[r²SCAN] cubic Co4MnFe3 in Im-3m (remark: doubtful): formation energy referenced to the Pm-3m phases of CoFe and CoMn = -34.44 meV atom⁻¹
[r²SCAN] tetragonal ZrTaFe2 in P4/mmm: magnetic moment = 0.32 Bohr magnetons per atom
[r²SCAN+SOC] hexagonal Nb3N in P-6m2: DOS within ~0.2 eV of E_F = 0.707 states/eV per atom, mean Fermi speed = 4.018 10⁵ m/s
[r²SCAN] monoclinic Lu2Ti2O7 in C2/m, +3% [001] uniaxial strain: theoretical electronic band gap = 4.04 eV
[r²SCAN] triclinic Ba3Ca5Cd2 in P1: density = 3.241 g/cc, average nearest-neighbour interatomic distance = 3.375 Å, unit-cell parameter a = 7.396 Å, length of lattice vector b = 7.743 Å, lattice parameter c = 8.087 Å, mean Ca–neighbor distance (2 nearest neighbors) = 3.362 Å
[r²SCAN] Mg2SnGeAs4 in I-4: mean atomic volume = 26.1 A^3/atom
[HISS+SOC] orthorhombic PdGeTe in Pmn2_1: DOS within ~0.2 eV of E_F = 0.242 states/eV per atom
[SevenNet-l3i5 (machine-learned potential)] tetragonal Hf2CB in I4_1/amd: VRH shear modulus G = 133.9 GPa, VRH Young's modulus = 332.9 GPa, C11 = 510.7 GPa, C12 = 84.17 GPa, C13 = 60.80 GPa, C33 = 506.6 GPa
[MS0] AlB2-type ScB2 in P6/mmm: DOS within ~0.2 eV of E_F = 0.285 states/eV per atom, mean Fermi speed = 6.119 10⁵ m/s
[PBEsol] rhombohedral Lu2In2S in R-3m: DOS within ~0.2 eV of E_F = 0.535 states/eV per atom, VRH shear modulus G = 23.59 GPa, VRH Young's modulus = 63.36 GPa, C11 = 101.9 GPa, C12 = 34.58 GPa, C13 = 50.93 GPa
[rev-vdW-DF2] monoclinic Pb3Zn2SeSTe3 in Cm: conduction-band effective mass = 0.22 mₑ
[LDA] tetragonal TaAgZn2 in P4mm, keeping the TaCuZn2 lattice: DOS within ~0.2 eV of E_F = 0.293 states/eV per atom, mean Fermi speed = 7.275 10⁵ m/s
[HSE06] orthorhombic Ag4Cd in Immm, keeping the Ag4Zn lattice: DOS within ~0.2 eV of E_F = 0.218 states/eV per atom
[DD-r²SCANH] monoclinic PbGe2Te3 in Cm, (001) biaxial strain, ε = -1%: theoretical minimum direct band gap = 1.217 eV
[PET-OMAD-S (machine-learned potential)] monoclinic W2Ti2Si3Ge in Pm: VRH shear modulus G = 68.77 GPa, VRH Young's modulus = 181.6 GPa, polycrystalline Poisson's ratio ν (Hill average) = 0.320, polycrystalline longitudinal elastic wave velocity v_l = 5.476 km/s, polycrystalline transverse sound velocity = 2.817 km/s, Debye temperature from elastic wave velocities = 382.0 K
[MACE-MPA-0 (machine-learned potential)] beta-Al2TiO5 in Cmcm, -1.2% uniaxial strain along [010]: mean atomic volume = 10.4 A^3/atom
[r²SCAN] monoclinic Ac2NTeI in C2/m: density = 6.848 g/cc, average nearest-neighbour interatomic distance = 2.865 Å, unit-cell parameter a = 17.54 Å, length of lattice vector b = 4.369 Å, lattice parameter c = 10.09 Å, β (conventional cell) = 114.9 °
[r²SCAN] monoclinic Sr2InBiO6 in C2/m: static dielectric constant = 23.9
[r²SCAN] hexagonal RuNi2Cu in P-6m2, (11-20) biaxial strain, ε = -0.5% (remark: without LO-TO splitting): maximum zone-center phonon frequency (no LO-TO splitting) = 289 1/cm
[HSE06] monoclinic Ca2CdZnSe2S2 in C2: theoretical electronic band gap = 2.77 eV
[LDA] orthorhombic Ge2N2O in Cmc2_1, (001) biaxial strain, ε = +1.6%: direction-averaged optical dielectric constant = 4.091, isotropically averaged refractive index n(λ → ∞) = 2.023 [lab value: Ge2N2O (phase not stated): refractive index 1.8 (film, GeO2 layer nitrided by long ammonia anneal)]
[PBEsol] orthorhombic YIn2AlN4 in Cmmm: compression modulus = 188 GPa
[r²SCAN] cubic CuGeSb in P2_13: mean atomic volume = 19.6 A^3/atom
[r²SCAN] Na2LiWO3F3 in R3: formation energy from the elements = -2.73 eV atom⁻¹